Simulation summary

- Mg$_{7}$Se$_{5}$Te$_{2}$ (R3m), -1% uniaxial strain along [11-20]: PET-OMat-S (machine-learned potential) E$_{strain}$ 0.364 meV atom⁻¹, uniaxial tensile stress (negative in compression) -0.410 GPa
- C$_{5}$H$_{13}$N$_{3}$O$_{3}$ (P$\bar{1}$), -2% biaxial strain in the (001) plane: rVV10 E$_{strain}$ 1.016 meV atom⁻¹, mean in-plane stress σ$_{∥}$ (positive = tensile) -0.957 GPa
- AlInSb$_{2}$ (R3m), +1% biaxial strain in the (0001) plane: PET-OMAD-S (machine-learned potential) E$_{strain}$ 2.118 meV atom⁻¹, mean in-plane stress σ$_{∥}$ (positive = tensile) 1.042 GPa
- Ge$_{2}$S$_{3}$H$_{2}$ (R$\bar{3}$), +1.5% biaxial strain in the (0001) plane, other dimensions held: SevenNet-l3i5+D3(BJ) (machine-learned potential) (remark: doubtful: it relaxed to a cell whose proportions differ from the given one's by over 8%) E$_{strain}$ 0.738 meV atom⁻¹, mean in-plane stress σ$_{∥}$ (positive = tensile) 0.362 GPa
- Ge$_{6}$SnTe$_{8}$ (R$\bar{3}$), +2.25% shear strain between [11-20] and [0001]: rev-vdW-DF2 E$_{strain}$ 0.245 meV atom⁻¹, τ$_{shear}$ 0.120 GPa
- PbMg$_{2}$Cl$_{6}$ (P$\bar{3}$1m), +1.5% biaxial strain in the (0001) plane: r2SCAN E$_{strain}$ 2.012 meV atom⁻¹, mean in-plane stress σ$_{∥}$ (positive = tensile) 0.944 GPa
- Ti$_{3}$Te (Pm$\bar{3}$n), +2% uniaxial strain along [001], other dimensions held: PET-MAD-S 1.6 (machine-learned potential) E$_{strain}$ 4.578 meV atom⁻¹, uniaxial tensile stress (negative in compression) 4.128 GPa
- BBO (BaB$_{2}$O$_{4}$) (R3c), -1% uniaxial strain along [0001]: PBEsol E$_{strain}$ 0.193 meV atom⁻¹, uniaxial tensile stress (negative in compression) -0.465 GPa
- Al$_{2}$CuS$_{3}$I (Cm), +1.5% uniaxial strain along [100]: PET-MAD-S 1.6 (machine-learned potential) E$_{strain}$ 1.172 meV atom⁻¹, uniaxial tensile stress (negative in compression) 1.138 GPa
- Au$_{2}$Li$_{2}$SeS (C2/m), -0.5% biaxial strain in the (010) plane: PET-MAD-S 1.6 (machine-learned potential) E$_{strain}$ 0.143 meV atom⁻¹, mean in-plane stress σ$_{∥}$ (positive = tensile) -0.187 GPa
- BiBa$_{4}$I$_{5}$ (Immm), +2.25% shear strain between [010] and [001]: PET-OMat-S+D3(BJ) (machine-learned potential) E$_{strain}$ 0.315 meV atom⁻¹, τ$_{shear}$ 0.090 GPa
- Ge$_{6}$Se$_{5}$Te (C2/m), -3% biaxial strain in the (010) plane: PBEsol E$_{strain}$ 18.46 meV atom⁻¹, mean in-plane stress σ$_{∥}$ (positive = tensile) -4.648 GPa
- Al$_{4}$CuNb$_{5}$ (P4/mmm), +1.6% biaxial strain in the (110) plane, other dimensions held: PET-OMat-S (machine-learned potential) E$_{strain}$ 7.514 meV atom⁻¹, mean in-plane stress σ$_{∥}$ (positive = tensile) 4.407 GPa
- SnZrSSe$_{3}$, freestanding sheet, +1% uniaxial strain in its plane, at right angles to a shortest lattice vector: PBEsol E$_{strain}$ 0.602 meV atom⁻¹, 2D uniaxial stress σ (positive in tension) 0.498 N/m
- Ni$_{5}$IrTaTi (Pmm2), -0.5% biaxial strain in the (010) plane: r2SCAN E$_{strain}$ 0.756 meV atom⁻¹, mean in-plane stress σ$_{∥}$ (positive = tensile) -1.976 GPa
- wurtzite zinc telluride (P6$_{3}$mc), +2% uniaxial strain along [11-20], other dimensions held: PET-OMAD-S+D3(BJ) (machine-learned potential) E$_{strain}$ 2.800 meV atom⁻¹, uniaxial tensile stress (negative in compression) 1.657 GPa
- Zn$_{2}$Cd$_{4}$S$_{3}$Te$_{3}$ (Cm), +1% biaxial strain in the (001) plane: Stillinger-Weber (force field) E$_{strain}$ 1.818 meV atom⁻¹, mean in-plane stress σ$_{∥}$ (positive = tensile) 1.062 GPa
- NiSi (Pmmn), +5.4% shear strain between [010] and [100]: PET-MAD-S 1.6 (machine-learned potential) E$_{strain}$ 10.50 meV atom⁻¹, τ$_{shear}$ 5.554 GPa
- Al$_{2}$PtCo (P2$_{1}$), +1.5% uniaxial strain along [100]: HSE06 (remark: doubtful) E$_{strain}$ 2.270 meV atom⁻¹, uniaxial tensile stress (negative in compression) 3.523 GPa
- Bi$_{3}$SbSeTe$_{5}$ (Pm), +1% biaxial strain in the (001) plane: r2SCAN+D3(BJ) E$_{strain}$ 1.429 meV atom⁻¹, mean in-plane stress σ$_{∥}$ (positive = tensile) 0.690 GPa
- stannite HgCu$_{2}$GeS$_{4}$, -2% biaxial strain in the (110) plane: MACE-MPA-0+D3(BJ) (machine-learned potential) E$_{strain}$ 5.430 meV atom⁻¹, mean in-plane stress σ$_{∥}$ (positive = tensile) -2.217 GPa
- copper indium telluride (CuInTe$_{2}$) (Pmn2$_{1}$), +3% biaxial strain in the (001) plane: PET-OMAD-S (machine-learned potential) E$_{strain}$ 6.597 meV atom⁻¹, mean in-plane stress σ$_{∥}$ (positive = tensile) 1.183 GPa
- InCd$_{2}$Ag$_{3}$Ba$_{3}$Ge$_{6}$ (F222), +2.25% shear strain between [010] and [100]: PET-MAD-S 1.6 (machine-learned potential) E$_{strain}$ 1.656 meV atom⁻¹, τ$_{shear}$ 0.952 GPa
- Mg$_{2}$Pb$_{2}$SSe$_{3}$ (P4mm), +3% biaxial strain in the (110) plane, other dimensions held: PET-OMat-S (machine-learned potential) E$_{strain}$ 13.26 meV atom⁻¹, mean in-plane stress σ$_{∥}$ (positive = tensile) 2.389 GPa